{"formula": "orthorhombic yttrium scandium indium nitride (YSc2InN4)", "sg": "#65", "case": "+1% biaxial strain in the (001) plane", "xc": "hybrid DFT (HSE06)", "theoretical E_g^dir [eV]": 1.866, "E(ε) − E(0) [meV per atom]": 3.033, "average in-plane stress (tensile positive) [GPa]": 4.112}
{"formula": "orthorhombic AlBN2", "sg": "#31", "case": "-1.5% biaxial strain in the (001) plane", "xc": "DD-PBE0", "theoretical bandgap energy [eV]": 6.1}
{"formula": "orthorhombic Ga3AlBAs5", "sg": "#44", "xc": "rev-vdW-DF2", "formation energy per atom [eV/atom]": -0.2}
{"formula": "tetragonal TiAg2 intermetallic", "sg": "#129", "xc": "HISS", "bulk modulus B [GPa]": 101}
{"formula": "hexagonal Ti2VC2Si", "sg": "#187", "xc": "hybrid DFT (HSE06)", "V/N [Å^3/atom]": 11}
{"formula": "tetragonal ordered AuBr0.5I0.5", "sg": "#101", "xc": "rVV10", "formation energy per atom [eV/atom]": -0.3}
{"formula": "Na3Ba3AsSb2", "sg": "P-62m", "xc": "r²SCAN+D4+SOC", "V/N [Å^3/atom]": 34}
{"formula": "monoclinic cesium potassium actinium telluride (CsK2Ac3Te6)", "sg": "#12", "xc": "PET-MAD-S 1.6 (machine-learned potential)", "bulk modulus B [GPa]": 25}